Computed values

## RuMnO4 (space group Cmmm)
PW91 results
remark: doubtful
total magnetic moment per atom: 0.24 μB/atom